With HSE06, we obtain for the (010) surface of Ti3Ir2NiInAl2 (space group Amm2) (18.7 Å film) (remark: doubtful: it includes the strain energy of another functional's geometry) an E_surf of 2.93 J/m². Measurements on NaCl (Fm-3m) find an electron affinity of 0.5 eV (single crystal, from Ag vacuum threshold minus Ag contact barrier, internal photoemission threshold). With PBEsol, we obtain for the (001) face of NaCl (thickness t = 8.4 Å) an electron affinity χ of 1.65 eV. Calculations on Na3InP2 (space group P21/c, monoclinic) with HSE06 (remark: doubtful: it includes the strain energy of another functional's geometry) yield an E_form of -0.45 eV per atom. With PBEsol, we obtain for N substituting for O in a sheet of CdSn2O2Br2 (16.7% N) a net spin magnetization integrated over the cell of 1 μB and a largest on-site spin moment of 0.241 μB. Calculations on a neutral N-site vacancy (site 1 of 2) in Hf8C2N3 (space group C2/m, monoclinic) (26-atom host supercell) with optPBE-vdW yield an average DOS within approximately ±0.4 eV of the Fermi level of 0.517 states/eV per atom. Calculations on the (010) surface of CaCoTeO5 (space group C2/c) (9.2 Å film) with HSE06 yield a mean distance to the closest neighbouring atom of 1.916 Å, a film thickness t from the outermost nuclear positions of 7.995 Å and a separation of the closest pair of atoms of 1.741 Å. With WC, we obtain for a Ga substitutional on Si in akimotoite (MgSiO3) (1 of 8 replaced) a net spin magnetization integrated over the cell of 0.999 μB and a largest on-site spin moment of 0.108 μB. Calculations on the (001) face of Pd2Ni2Zn3 (space group R-3m, rhombohedral) (thickness t = 12.0 Å) with HSE06 yield a calculated E_gap of 0.00 eV.